Relaxed structures from a DFT study of these cases:
- an O vacancy with added SH near the interface of amorphous SiO2 on amorphous InGaZnO4
- an O vacancy near the interface of amorphous SiO2 on amorphous InGaZnO4

They can include metastable forms and reference structures, such as a clean host or a free molecule. Learned potentials proposed many of the starting structures, and made any amorphous part.

A periodic cell (Ga20HIn20O149SSi35Zn20, net moment 1 μB), relaxed in r2SCAN:
246
Lattice="11 0 0 0 11 0 0 0 26.3236" pbc="T T T"
Si 9.313 10.072 0.112
O 4.744 10.298 0.077
O 7.62 9.976 0.179
O 9.772 0.549 0.403
O 6.725 1.896 0.379
O 1.557 7.48 0.512
Zn 8.845 2.141 0.608
O 4.636 3.747 0.57
Zn 0.466 5.787 0.588
Ga 6.28 0.168 0.725
O 2.155 2.498 0.733
O 2.09 10.425 0.807
In 5.413 5.803 0.929
O 9.564 6.019 1.006
O 6.662 7.468 1.162
O 10.002 9.046 1.19
In 8.653 7.56 1.931
Ga 0.934 8.733 1.899
Zn 3.015 3.888 1.967
In 1.909 1.002 2.204
O 9.08 3.227 2.176
O 1.094 4.738 2.186
O 6.076 10.811 2.491
O 4.316 5.418 2.675
Zn 4.638 9.393 2.675
O 2.723 8.467 2.825
Ga 10.723 3.613 2.856
O 6.041 2.872 3.145
O 10.98 7.482 3.079
O 0.756 10.261 3.147
O 3.53 10.945 3.318
O 0.497 2.034 3.365
O 3.186 2.56 3.443
Zn 7.895 2.488 3.48
Zn 3.701 7.014 3.732
O 8.194 8.567 3.694
Ga 5.59 4.538 3.765
Zn 7.431 10.308 3.85
O 7.054 5.659 3.887
Zn 0.835 5.92 3.894
In 5.056 1.239 3.981
Ga 2.275 9.844 4.149
O 8.603 0.824 4.222
O 5.17 8.248 4.226
O 10.405 4.533 4.489
In 10.674 0.608 4.68
In 10.001 8.189 4.796
O 2.456 6.155 4.931
Zn 6.869 7.433 4.853
Ga 2.585 2.244 5.16
In 8.44 4.947 5.337
O 6.194 10.941 5.272
O 1.801 0.593 5.409
O 4.819 4.626 5.443
O 7.331 3.144 5.555
O 2.738 9.026 5.703
O 10.706 9.82 5.773
O 4.302 1.95 5.923
O 8.64 6.957 5.863
Zn 5.052 9.369 5.923
O 0.246 6.995 6.098
In 7.923 1.213 6.343
O 10.108 1.859 6.33
O 1.898 3.577 6.302
Zn 10.889 3.645 6.303
Ga 3.199 4.997 6.267
Ga 1.953 7.538 6.492
Ga 5.692 3.504 6.686
O 6.251 8.002 6.877
In 2.056 10.509 7.242
O 9.471 4.746 7.252
O 3.134 6.419 7.429
O 8.279 10.467 7.395
Ga 10.037 6.596 7.48
O 4.296 10.244 7.543
O 6.624 4.877 7.648
Zn 10.123 9.764 7.637
Ga 4.548 1.068 7.663
O 6.203 1.875 7.654
O 4.04 3.91 7.899
Ga 7.559 8.843 7.87
Zn 5.616 6.607 8.119
O 1.602 8.622 8.146
O 2.79 1.3 8.29
Zn 10.382 1.63 8.328
O 9.229 8.074 8.312
Ga 2.399 3.089 8.429
O 0.382 10.991 8.435
O 8.521 2.214 8.565
Ga 8.024 4.032 8.573
O 0.439 6.12 8.736
O 0.568 3.215 8.774
O 4.354 7.769 9.339
In 2.301 6.993 9.376
Ga 6.883 1.538 9.517
O 6.869 9.253 9.559
In 4.787 9.749 9.639
O 5.082 0.83 9.729
Ga 10.869 4.663 9.686
Zn 4.863 4.107 9.777
O 9.032 4.974 9.835
Zn 0.947 9.7 9.977
O 6.655 3.369 10.057
O 6.446 6.362 10.112
O 3.12 3.147 10.268
O 3.674 5.651 10.606
O 2.885 10.137 10.699
O 10.296 10.456 10.74
In 3.058 1.177 10.833
Ga 8.116 6.22 10.819
In 8.405 9.657 10.894
Ga 4.927 6.972 10.957
O 7.684 0.787 11.058
O 1.436 8.053 11.088
O 0.65 5.033 11.315
O 9.745 2.701 11.543
O 9.177 7.541 11.475
Zn 2.559 4.399 11.631
Ga 10.459 1.005 11.738
O 1.214 1.561 11.91
In 7.697 2.785 11.981
O 4.79 8.437 12.067
In 0.204 6.925 12.34
H 6.226 5.337 12.618
Zn 10.957 3.819 12.732
In 2.728 8.964 12.694
O 5.725 2.616 12.767
S 7.561 5.216 12.817
O 7.564 9.355 12.803
O 3.587 0.985 12.899
O 9.88 0.02 13.307
O 4.437 5.418 13.404
Zn 7.879 0.198 13.515
O 2.147 4.239 13.522
O 2.168 6.937 13.454
Zn 8.529 7.826 13.537
O 5.923 0.027 13.607
Si 5.019 1.368 13.577
O 10.267 5.512 13.65
Ga 5.778 9.098 13.558
O 10.423 8.381 13.706
O 1.336 10.242 13.789
In 1.774 1.513 13.973
Si 2.934 5.609 14.02
O 8.192 2.047 14.067
Si 10.773 9.902 14.116
O 10.861 2.525 14.163
O 6.651 7.715 14.51
O 4.06 9.204 14.502
In 5.327 3.937 14.619
O 4.715 2.043 15.004
Si 9.468 2.491 14.991
Si 9.805 5.431 15.204
O 9.143 3.996 15.508
O 8.691 6.61 15.485
O 3.191 5.655 15.64
O 6.442 5.196 15.664
Si 7.036 6.66 15.697
O 10.303 10.057 15.67
O 1.982 1.878 15.929
Si 4.046 9.625 16.088
O 0.089 5.628 16.155
O 9.667 1.541 16.282
O 5.369 10.518 16.313
O 2.735 10.439 16.547
O 7.861 10.73 16.559
Si 9.458 10.993 16.683
O 4.374 3.759 16.974
Si 2.418 0.938 17.134
Si 3.479 5.115 17.136
O 6.654 7.304 17.13
O 4.214 8.352 17.055
Si 6.469 0.167 17.276
O 6.26 1.78 17.37
Si 0.526 5.461 17.69
O 2.031 4.852 17.812
Si 4.909 2.52 17.906
Si 5.242 7.448 17.913
O 3.723 1.44 17.977
O 4.402 6.07 18.063
O 9.929 10.703 18.193
O 1.256 0.881 18.253
O 0.52 6.96 18.308
O 10.491 4.518 18.501
O 6.383 10.579 18.782
Si 10.898 0.668 19.068
O 10.046 2.026 19.294
O 5.687 8.087 19.34
O 5.282 3.133 19.357
O 2.552 8.082 19.62
Si 1.101 7.364 19.749
Si 10.295 3.537 19.774
Si 5.809 9.608 19.932
O 4.279 9.951 20.359
O 0.25 0.018 20.493
O 3.097 4.027 20.463
O 0.112 8.389 20.51
O 1.281 6.019 20.614
O 0.631 3.496 20.671
Si 4.68 3.852 20.661
O 9.072 4.067 20.712
O 5.27 5.35 20.863
Si 3.285 8.796 20.888
Si 1.734 4.561 21.116
O 6.678 9.754 21.275
Si 0.567 9.704 21.359
O 2.134 9.536 21.744
O 4.022 7.628 21.752
O 4.966 2.971 21.981
Si 4.997 6.382 22.081
Si 8.801 3.934 22.302
O 6.453 6.943 22.449
O 7.527 2.99 22.561
O 1.879 4.681 22.713
O 10.79 9.806 22.745
O 8.873 8.017 22.844
Si 6.714 10.34 22.805
O 6.034 0.806 22.891
Si 6.082 2.405 23
O 10.15 3.404 23.012
O 8.515 5.384 23.024
O 8.295 10.579 23.121
Si 7.835 6.857 23.239
O 4.348 5.516 23.314
Si 9.398 9.447 23.432
Si 2.898 5.038 23.903
O 6.048 9.339 23.858
O 5.728 2.883 24.508
Si 10.566 3.424 24.586
O 2.361 6.343 24.713
O 0.732 2.331 24.824
O 2.956 3.683 24.799
O 7.578 6.907 24.847
O 9.669 9.377 25.011
O 2.988 0.911 25.127
O 2.838 9.078 25.072
O 10.909 4.915 25.174
O 9.131 3.16 25.333
Si 2.238 2.352 25.439
In 8.71 5.255 25.659
Si 2.756 7.567 25.704
In 6.191 8.446 25.664
Si 3.148 10.465 25.9
Si 5.932 3.209 26.082
O 4.311 7.27 26.179
O 6.866 4.546 26.293

A periodic cell (Ga20HIn20O149SSi35Zn20, charge +4, net moment 1 μB), relaxed in r2SCAN:
246
Lattice="11 0 0 0 11 0 0 0 26.3236" pbc="T T T"
Si 9.352 10.063 0.131
O 4.739 10.231 0.138
O 7.656 9.933 0.223
O 6.771 1.859 0.447
Zn 8.906 2.106 0.495
O 1.574 7.432 0.486
O 9.823 0.508 0.559
O 4.678 3.686 0.604
Zn 0.455 5.767 0.564
Ga 6.301 0.12 0.729
O 2.153 2.462 0.739
O 2.067 10.348 0.813
In 5.399 5.763 0.878
O 9.542 5.996 0.98
O 6.562 7.486 1.162
O 10.034 8.987 1.173
In 8.568 7.566 1.77
Ga 0.95 8.7 1.818
Zn 3.038 3.829 1.942
O 9.153 3.204 2.092
In 1.866 0.953 2.167
O 1.12 4.704 2.184
O 6.05 10.803 2.512
Zn 4.619 9.374 2.587
O 4.323 5.383 2.669
Ga 10.766 3.574 2.827
O 2.771 8.429 2.793
O 0.091 7.432 3.039
Zn 7.9 2.377 3.209
O 6.071 2.816 3.242
O 0.727 10.193 3.17
O 3.488 10.934 3.32
O 0.535 2.009 3.419
O 3.203 2.558 3.48
O 8.181 8.525 3.597
Zn 3.73 6.977 3.701
Ga 5.554 4.487 3.769
Zn 0.91 5.877 3.842
Zn 7.431 10.27 3.804
O 7.015 5.612 3.864
In 5.018 1.2 4.002
Ga 2.279 9.769 4.096
O 8.554 0.84 4.181
O 5.168 8.252 4.225
O 10.424 4.47 4.486
In 10.621 0.561 4.643
In 10.015 8.146 4.637
Zn 6.879 7.411 4.733
O 2.49 6.127 4.969
Ga 2.504 2.157 5.136
In 8.447 4.878 5.206
O 6.235 10.914 5.302
O 1.671 0.539 5.465
O 4.804 4.565 5.464
O 2.722 9.036 5.694
O 10.309 9.814 5.739
O 7.298 3.2 5.756
O 8.694 6.891 5.758
O 4.189 1.798 5.937
Zn 5.034 9.368 5.894
O 0.305 7.068 6.023
In 7.843 1.182 6.287
O 1.826 3.509 6.327
Zn 10.802 3.522 6.266
Ga 3.171 4.916 6.263
O 10.004 1.748 6.377
Ga 2.023 7.513 6.47
Ga 5.683 3.537 6.761
O 6.24 7.999 6.851
O 9.432 4.715 7.213
Ga 10.077 6.511 7.263
In 2.011 10.468 7.263
O 3.267 6.417 7.427
Zn 9.972 9.845 7.596
O 4.284 10.132 7.604
Ga 4.486 0.973 7.66
O 6.114 1.849 7.655
O 8.098 10.528 7.706
O 6.438 4.975 7.843
O 3.939 3.863 7.86
Zn 5.263 6.64 7.875
Ga 7.484 8.818 7.878
O 1.698 8.567 8.149
O 2.725 1.232 8.331
O 9.186 7.867 8.265
Zn 10.279 1.608 8.388
Ga 2.281 3.025 8.353
O 0.289 10.907 8.456
O 8.467 2.35 8.645
Ga 7.97 4.15 8.561
O 0.478 6.089 8.631
O 0.46 3.192 8.817
Ga 6.813 1.554 9.421
In 2.313 6.972 9.395
O 4.568 7.614 9.524
Ga 10.773 4.728 9.618
O 5.049 0.681 9.728
Zn 4.73 4.108 9.724
O 8.918 5.274 9.764
O 7.237 8.606 9.755
In 4.629 9.646 9.765
Ga 8.533 7.12 9.923
O 6.494 3.364 10.048
Zn 0.855 9.713 10.042
O 3.011 3.146 10.193
O 3.56 5.623 10.636
O 2.753 10.187 10.739
In 2.959 1.21 10.819
O 10.311 10.617 10.867
O 7.55 0.812 10.953
O 1.422 8.044 11.069
In 8.389 9.893 11.078
O 6.561 6.132 11.175
O 0.488 5.059 11.313
Ga 4.786 6.854 11.336
O 9.313 7.73 11.424
Zn 2.33 4.33 11.543
O 9.554 2.697 11.639
Ga 10.477 1.101 11.941
In 7.531 2.828 11.851
O 1.169 1.822 11.998
O 4.709 8.613 12.008
S 7.468 5.59 12.382
In 0.157 6.996 12.38
Zn 10.611 3.94 12.683
In 2.638 9.055 12.747
O 3.566 1.245 12.845
O 7.556 9.441 12.932
O 5.829 2.782 12.96
O 4.46 5.967 13.195
O 9.774 0.138 13.456
O 5.907 0.163 13.519
O 2.379 4.271 13.484
O 2.087 6.963 13.474
Zn 8.463 7.816 13.482
Ga 5.709 9.24 13.528
Si 4.989 1.506 13.564
O 10.086 5.584 13.658
O 10.339 8.45 13.739
O 1.254 10.305 13.689
H 5.224 5.713 13.782
Zn 7.833 0.214 13.957
In 1.889 2.052 14.006
Si 2.984 5.71 13.996
O 10.775 2.744 14.209
Si 10.744 9.964 14.156
O 8.057 2.163 14.467
O 6.456 7.808 14.499
O 4.014 9.361 14.462
O 6.345 5.234 14.95
O 4.689 2.025 15.05
Si 9.496 2.616 15.182
Si 9.716 5.543 15.248
In 6.309 3.242 15.294
O 8.544 6.678 15.419
Si 6.885 6.656 15.535
O 3.391 5.687 15.554
O 9.036 4.117 15.662
O 10.371 10.123 15.733
O 1.961 2.023 15.983
O 0.025 5.744 16.138
Si 4.056 9.726 16.067
O 5.438 10.56 16.273
O 9.814 1.631 16.402
O 2.775 10.563 16.539
O 7.921 10.889 16.452
Si 9.542 0.065 16.742
O 4.57 3.856 17.035
O 6.46 6.932 17.043
O 4.24 8.405 16.955
Si 3.51 5.125 17.079
Si 6.519 0.228 17.241
Si 2.407 1.034 17.154
O 6.283 1.893 17.27
O 2.023 4.756 17.583
Si 0.556 5.472 17.652
Si 5.157 7.449 17.878
O 3.731 1.529 17.994
Si 4.924 2.579 18.004
O 4.206 6.157 18.105
O 1.238 0.919 18.249
O 0.679 6.948 18.288
O 9.903 10.742 18.26
O 10.514 4.541 18.46
O 6.45 10.701 18.751
Si 10.906 0.709 19.126
O 5.78 8.174 19.181
O 10.044 2.065 19.324
O 5.4 3.094 19.439
O 2.663 8.133 19.603
Si 1.233 7.377 19.738
Si 10.317 3.587 19.768
Si 5.885 9.657 19.88
O 4.365 9.995 20.314
O 3.156 3.967 20.395
O 0.289 0.038 20.522
O 0.224 8.395 20.485
O 0.675 3.534 20.618
O 1.442 6.032 20.596
Si 4.727 3.853 20.708
O 9.112 4.149 20.711
O 5.275 5.369 20.863
Si 3.373 8.85 20.882
Si 1.816 4.546 21.078
O 6.76 9.746 21.219
Si 0.645 9.708 21.358
O 4.122 7.687 21.741
O 2.22 9.588 21.73
O 4.985 3.01 22.05
Si 5.042 6.405 22.091
Si 8.846 3.959 22.299
O 7.564 3.024 22.547
O 6.514 6.929 22.451
O 1.968 4.604 22.676
O 10.869 9.768 22.748
O 6.101 0.81 22.816
Si 6.785 10.346 22.754
O 8.928 8.013 22.888
Si 6.139 2.4 23.002
O 10.21 3.411 22.969
O 8.567 5.381 23.101
O 8.363 10.583 23.076
O 4.386 5.546 23.328
Si 7.879 6.865 23.267
Si 9.463 9.46 23.424
O 6.101 9.372 23.829
Si 2.941 5.008 23.885
O 5.802 2.808 24.541
Si 10.608 3.394 24.543
O 2.341 6.304 24.67
O 0.766 2.299 24.81
O 2.997 3.668 24.821
O 7.587 6.914 24.877
O 9.722 9.453 25.011
O 2.85 9.045 25.06
O 3.015 0.875 25.171
O 9.146 3.112 25.249
O 10.926 4.868 25.186
Si 2.267 2.329 25.433
In 8.729 5.209 25.599
In 6.161 8.426 25.605
Si 2.755 7.519 25.654
Si 3.147 10.415 25.905
Si 5.979 3.162 26.104
O 4.309 7.213 26.121
O 6.899 4.51 26.32

A periodic cell (Ga20HIn20O149SSi35Zn20, charge +2, net moment 1 μB), relaxed in r2SCAN:
246
Lattice="11 0 0 0 11 0 0 0 26.3236" pbc="T T T"
O 6.881 4.539 0.022
Si 9.323 10.082 0.127
O 4.718 10.266 0.129
O 7.628 9.967 0.192
O 6.714 1.887 0.415
O 9.776 0.542 0.513
Zn 0.455 5.78 0.548
O 1.547 7.466 0.514
Zn 8.826 2.131 0.58
O 4.638 3.754 0.59
Ga 6.274 0.149 0.719
O 2.145 2.49 0.72
O 2.061 10.397 0.799
In 5.402 5.804 0.92
O 9.552 5.993 1.008
O 6.638 7.476 1.167
O 10.001 9.022 1.188
Zn 3.007 3.869 1.933
In 8.632 7.555 1.885
Ga 0.914 8.732 1.867
In 1.877 0.994 2.167
O 9.059 3.192 2.181
O 1.072 4.725 2.176
O 6.046 10.804 2.493
Zn 4.577 9.392 2.604
O 4.282 5.428 2.672
Ga 10.695 3.61 2.834
O 2.682 8.461 2.825
O 10.971 7.477 3.089
O 0.728 10.27 3.119
O 6.013 2.858 3.158
O 3.49 10.935 3.308
O 0.509 2.057 3.391
Zn 7.857 2.445 3.443
O 3.174 2.552 3.427
Zn 3.652 7.011 3.731
O 8.162 8.518 3.688
Ga 5.525 4.518 3.754
Zn 0.828 5.9 3.829
Zn 7.382 10.255 3.828
O 6.99 5.64 3.908
In 5.018 1.217 3.958
Ga 2.234 9.838 4.142
O 8.554 0.785 4.213
O 5.12 8.261 4.192
O 10.349 4.526 4.476
In 10.637 0.576 4.588
Zn 6.803 7.418 4.824
In 9.961 8.127 4.788
O 2.388 6.161 4.957
Ga 2.528 2.207 5.121
In 8.372 4.922 5.317
O 6.165 10.923 5.27
O 1.759 0.551 5.399
O 4.742 4.597 5.425
O 7.282 3.109 5.576
O 2.682 9.001 5.697
O 10.687 9.79 5.7
O 4.25 1.921 5.901
O 8.607 6.939 5.895
Zn 4.997 9.352 5.902
Zn 10.816 3.545 6.212
Ga 3.12 4.949 6.248
O 0.184 7.015 6.18
In 7.857 1.146 6.317
O 10.073 1.733 6.33
O 1.822 3.537 6.266
Ga 1.916 7.518 6.505
Ga 5.618 3.46 6.655
O 6.126 7.921 6.834
O 9.42 4.65 7.21
In 2.013 10.467 7.237
O 8.193 10.223 7.287
O 3.155 6.398 7.425
Ga 9.955 6.483 7.47
Zn 10.041 10.085 7.458
Ga 4.465 0.991 7.623
O 6.125 1.781 7.602
O 6.521 4.873 7.614
O 4.254 10.167 7.561
O 3.962 3.892 7.871
Ga 7.435 8.654 7.896
Zn 5.276 6.551 7.972
O 2.72 1.258 8.222
O 1.596 8.598 8.169
Zn 10.347 1.677 8.37
Ga 2.36 3.031 8.431
O 8.45 2.163 8.458
Ga 7.947 3.997 8.495
O 0.329 10.981 8.465
O 8.736 7.448 8.573
O 0.541 3.198 8.813
O 0.381 6.102 8.76
Ga 6.749 1.488 9.409
In 2.281 6.979 9.404
O 4.359 7.687 9.414
O 6.848 9.217 9.575
O 4.983 0.772 9.722
Ga 10.804 4.643 9.698
In 4.738 9.679 9.722
Zn 4.809 4.154 9.762
O 8.954 4.864 9.842
O 6.571 3.33 9.894
Zn 0.928 9.685 10.007
O 3.092 3.106 10.239
Ga 8.206 6.562 10.217
O 6.424 6.199 10.362
O 3.6 5.623 10.624
O 2.821 10.166 10.754
O 7.637 0.814 10.877
In 8.376 9.809 10.883
O 10.341 10.464 10.856
In 3.097 1.183 10.958
Ga 4.915 6.885 11.125
O 1.409 8.017 11.078
O 0.54 5.018 11.367
O 9.14 7.573 11.415
O 9.762 2.573 11.524
Zn 2.415 4.356 11.547
In 7.728 2.848 11.657
Ga 10.598 0.959 11.906
O 1.278 1.685 12.044
O 4.778 8.558 11.987
In 0.133 6.966 12.36
O 5.918 2.645 12.638
Zn 10.617 3.879 12.678
In 2.703 8.941 12.726
S 7.735 5.11 12.799
O 7.561 9.488 12.761
O 3.651 1.261 13.011
O 4.521 5.971 13.232
Zn 8.418 7.823 13.336
O 9.882 0.093 13.449
O 2.096 6.908 13.446
O 2.469 4.246 13.475
Ga 5.769 9.226 13.496
O 5.944 0.134 13.59
Si 5.147 1.552 13.573
Zn 7.9 0.234 13.705
O 10.158 5.537 13.717
O 10.279 8.378 13.699
O 1.293 10.107 13.705
H 5.245 5.965 13.894
In 1.966 2.129 14.032
Si 3.037 5.699 14
O 10.878 2.747 14.226
Si 10.768 9.863 14.151
O 8.205 2.109 14.299
O 6.691 7.807 14.404
O 4.101 9.247 14.483
In 6.647 3.612 14.743
O 5.108 2.29 14.995
Si 9.566 2.535 15.136
Si 9.741 5.483 15.302
O 6.168 5.433 15.462
O 9.049 4.026 15.642
O 3.321 5.697 15.578
O 8.61 6.602 15.598
Si 6.977 6.799 15.664
O 10.351 10.008 15.721
O 2.121 2.148 16.006
Si 4.075 9.747 16.058
O 0.071 5.645 16.166
O 9.867 1.532 16.341
O 5.444 10.583 16.279
O 2.781 10.637 16.397
O 7.938 10.824 16.555
Si 9.551 10.98 16.732
Si 2.489 1.074 17.129
O 4.468 3.806 17.09
Si 3.57 5.139 17.089
O 6.566 7.473 17.056
O 4.144 8.516 17.091
Si 6.525 0.219 17.284
O 6.342 1.84 17.395
O 2.09 4.893 17.712
Si 0.587 5.492 17.695
Si 5.181 7.574 17.903
O 3.81 1.455 18.006
Si 4.981 2.561 17.976
O 4.4 6.173 18.018
O 1.292 0.949 18.198
O 9.998 10.701 18.243
O 0.582 6.991 18.305
O 10.563 4.534 18.504
O 6.411 10.616 18.778
Si 10.976 0.704 19.078
O 10.095 2.046 19.302
O 5.684 8.149 19.333
O 5.376 3.102 19.449
O 2.6 8.121 19.645
Si 10.341 3.559 19.783
Si 1.15 7.398 19.755
Si 5.827 9.661 19.945
O 3.135 4.045 20.42
O 4.305 10.001 20.399
O 0.383 0.058 20.486
O 0.156 8.423 20.513
O 1.324 6.039 20.603
O 0.669 3.516 20.687
Si 4.707 3.865 20.695
O 9.105 4.095 20.704
O 5.292 5.365 20.896
Si 3.324 8.827 20.924
Si 1.783 4.582 21.1
O 6.708 9.788 21.283
Si 0.618 9.734 21.366
O 4.064 7.655 21.779
O 2.168 9.537 21.798
O 4.932 3.013 22.047
Si 5.032 6.406 22.107
Si 8.812 3.954 22.289
O 7.516 3.039 22.546
O 6.491 6.972 22.462
O 1.945 4.691 22.696
O 10.793 9.868 22.724
Si 6.721 10.37 22.814
O 6.044 0.837 22.897
O 8.91 8.044 22.88
Si 6.086 2.434 23.013
O 10.15 3.396 23.002
O 8.551 5.401 23.044
Si 7.872 6.878 23.248
O 8.295 10.603 23.158
O 4.393 5.553 23.361
Si 9.422 9.491 23.437
Si 2.94 5.031 23.904
O 6.033 9.38 23.872
O 5.761 2.894 24.537
Si 10.566 3.406 24.57
O 2.364 6.305 24.743
O 0.735 2.318 24.814
O 2.978 3.665 24.795
O 7.595 6.916 24.861
O 9.717 9.443 25.019
O 2.993 0.893 25.139
O 2.831 9.058 25.07
O 10.9 4.897 25.17
O 9.128 3.14 25.321
Si 2.243 2.341 25.419
In 8.708 5.239 25.634
In 6.191 8.435 25.641
Si 2.751 7.55 25.704
Si 3.134 10.441 25.898
Si 5.941 3.209 26.106
O 4.305 7.274 26.196

A periodic cell (Ga20HIn20O149SSi35Zn20, charge +3), relaxed in r2SCAN:
246
Lattice="11 0 0 0 11 0 0 0 26.3236" pbc="T T T"
O 6.901 4.524 0.022
Si 9.344 10.063 0.13
O 4.74 10.243 0.132
O 7.649 9.948 0.208
O 6.751 1.869 0.432
O 9.812 0.516 0.527
Zn 8.874 2.108 0.522
O 1.57 7.445 0.505
O 4.67 3.718 0.61
Zn 0.463 5.772 0.555
Ga 6.295 0.13 0.726
O 2.165 2.468 0.737
O 2.081 10.366 0.803
In 5.411 5.782 0.915
O 9.556 5.987 1
O 6.618 7.475 1.164
O 10.024 9 1.185
In 8.613 7.554 1.839
Zn 3.031 3.844 1.945
Ga 0.941 8.711 1.852
O 9.115 3.183 2.127
In 1.882 0.962 2.166
O 1.099 4.704 2.178
O 6.051 10.807 2.505
Zn 4.588 9.387 2.601
O 4.299 5.404 2.679
Ga 10.737 3.579 2.826
O 2.712 8.449 2.825
O 0.026 7.445 3.067
O 0.739 10.245 3.127
O 6.051 2.837 3.208
Zn 7.883 2.379 3.297
O 3.492 10.933 3.326
O 0.535 2.028 3.408
O 3.206 2.56 3.475
Zn 3.681 6.995 3.723
O 8.175 8.515 3.656
Ga 5.535 4.499 3.772
Zn 0.865 5.873 3.827
Zn 7.398 10.252 3.825
O 7.001 5.62 3.881
In 5.022 1.21 3.986
Ga 2.245 9.815 4.142
O 8.554 0.802 4.202
O 5.142 8.255 4.193
O 10.386 4.47 4.484
In 10.635 0.564 4.601
In 9.982 8.101 4.726
Zn 6.833 7.405 4.786
O 2.42 6.139 4.965
Ga 2.543 2.169 5.149
In 8.407 4.875 5.244
O 6.188 10.92 5.286
O 1.743 0.533 5.44
O 4.773 4.598 5.457
O 7.264 3.148 5.694
O 2.718 8.998 5.702
O 10.636 9.766 5.67
O 8.644 6.886 5.827
Zn 5.006 9.356 5.894
O 4.253 1.875 5.954
O 0.218 7.011 6.136
Zn 10.794 3.493 6.248
Ga 3.129 4.926 6.248
In 7.82 1.163 6.314
O 1.816 3.502 6.306
O 10.021 1.693 6.378
Ga 1.942 7.51 6.5
Ga 5.623 3.472 6.718
O 6.166 7.946 6.806
O 9.393 4.635 7.203
In 2.072 10.445 7.265
O 3.196 6.397 7.426
Ga 9.974 6.457 7.388
Zn 10.042 10.088 7.423
O 8.186 10.304 7.36
O 4.301 10.139 7.611
Ga 4.518 0.968 7.697
O 6.144 1.821 7.694
O 6.448 4.902 7.778
O 3.929 3.873 7.852
Zn 5.231 6.576 7.85
Ga 7.423 8.723 7.89
O 1.662 8.561 8.165
O 2.753 1.231 8.301
Zn 10.31 1.617 8.425
Ga 2.308 3.011 8.367
O 0.359 10.941 8.434
Ga 7.952 4.025 8.524
O 8.765 7.494 8.458
O 8.448 2.201 8.62
O 0.398 6.087 8.713
O 0.493 3.169 8.806
In 2.311 6.968 9.411
O 4.542 7.586 9.475
Ga 6.785 1.539 9.555
O 6.903 9.167 9.625
Zn 4.734 4.098 9.71
Ga 10.813 4.649 9.684
O 5.036 0.739 9.771
O 8.959 4.963 9.823
In 4.781 9.635 9.795
O 6.516 3.385 10.016
Zn 0.88 9.702 10.025
Ga 8.43 6.722 10.129
O 3.027 3.122 10.194
O 3.606 5.593 10.626
O 2.807 10.155 10.719
In 2.994 1.179 10.831
O 10.302 10.645 10.761
In 8.398 9.851 10.936
O 6.7 6.287 10.979
O 7.609 0.887 11.114
O 1.42 8.04 11.066
O 0.551 5.058 11.341
Ga 4.852 6.844 11.264
O 9.301 7.763 11.302
O 9.62 2.74 11.597
Zn 2.39 4.32 11.559
In 7.6 3.071 11.843
Ga 10.487 1.109 11.871
O 1.195 1.782 11.972
O 4.733 8.577 11.993
S 7.406 5.616 12.424
In 0.149 7.005 12.373
Zn 10.639 3.955 12.705
In 2.667 9.028 12.729
O 7.522 9.419 12.777
O 3.577 1.278 12.861
O 5.869 2.769 12.915
O 4.49 5.989 13.174
O 9.787 0.144 13.366
Zn 8.402 7.783 13.375
O 5.882 0.149 13.489
Zn 7.814 0.353 13.451
O 2.43 4.27 13.491
O 2.107 6.959 13.457
Ga 5.741 9.226 13.513
Si 5.02 1.526 13.551
O 10.174 5.586 13.691
H 5.28 5.73 13.709
O 10.266 8.444 13.673
O 1.234 10.238 13.653
In 1.904 2.066 13.99
Si 3.021 5.723 13.989
Si 10.706 9.95 14.097
O 10.81 2.716 14.192
O 8.094 2.174 14.386
O 6.544 7.834 14.505
O 4.044 9.343 14.457
O 4.756 2.05 15.043
Si 9.517 2.587 15.147
O 6.327 5.261 15.139
In 6.378 3.261 15.262
Si 9.75 5.534 15.262
O 8.585 6.654 15.465
O 9.075 4.09 15.64
O 3.392 5.716 15.555
Si 6.935 6.691 15.583
O 10.325 10.11 15.669
O 2.008 2.072 15.97
Si 4.071 9.749 16.053
O 0.052 5.723 16.165
O 5.442 10.585 16.285
O 9.809 1.604 16.373
O 2.78 10.597 16.488
O 7.926 10.857 16.596
Si 9.537 0.037 16.727
O 4.558 3.865 17.041
O 4.219 8.448 16.982
Si 2.445 1.065 17.127
Si 3.542 5.155 17.076
O 6.524 7.104 17.072
Si 6.512 0.246 17.273
O 6.309 1.919 17.277
O 2.063 4.808 17.625
Si 0.577 5.476 17.676
Si 5.177 7.51 17.882
O 3.771 1.522 17.979
Si 4.945 2.596 17.99
O 4.275 6.182 18.084
O 1.292 0.973 18.24
O 10.01 10.71 18.22
O 0.646 6.956 18.316
O 10.552 4.521 18.484
O 6.358 10.761 18.799
Si 10.963 0.701 19.095
O 5.736 8.217 19.228
O 10.073 2.038 19.321
O 5.396 3.107 19.44
O 2.631 8.128 19.642
Si 10.337 3.558 19.777
Si 1.197 7.378 19.766
Si 5.831 9.7 19.917
O 3.151 3.992 20.411
O 4.314 10.009 20.388
O 0.357 0.032 20.494
O 0.189 8.391 20.519
O 1.398 6.026 20.619
O 0.679 3.513 20.658
Si 4.724 3.859 20.707
O 9.117 4.11 20.707
O 5.284 5.369 20.879
Si 3.343 8.835 20.926
Si 1.807 4.549 21.098
O 6.724 9.786 21.25
Si 0.629 9.712 21.37
O 4.102 7.669 21.769
O 2.186 9.543 21.795
O 4.976 3.009 22.048
Si 5.044 6.403 22.104
Si 8.841 3.948 22.295
O 6.513 6.943 22.454
O 7.554 3.02 22.552
O 1.97 4.626 22.696
O 10.82 9.833 22.736
Si 6.745 10.355 22.791
O 6.068 0.822 22.881
O 8.925 8.024 22.879
Si 6.123 2.417 23.017
O 10.195 3.399 22.986
O 8.568 5.383 23.071
O 8.319 10.586 23.132
O 4.4 5.543 23.349
Si 7.885 6.864 23.255
Si 9.439 9.471 23.433
O 6.059 9.363 23.849
Si 2.952 5.013 23.902
O 5.791 2.864 24.544
Si 10.599 3.401 24.557
O 2.363 6.3 24.711
O 0.761 2.31 24.821
O 3.002 3.663 24.821
O 7.6 6.908 24.866
O 9.72 9.43 25.018
O 2.853 9.044 25.064
O 3.015 0.881 25.155
O 10.921 4.884 25.178
O 9.146 3.128 25.281
Si 2.267 2.33 25.433
In 8.725 5.223 25.62
In 6.186 8.425 25.625
Si 2.763 7.529 25.684
Si 3.153 10.422 25.898
Si 5.97 3.187 26.113
O 4.316 7.239 26.169
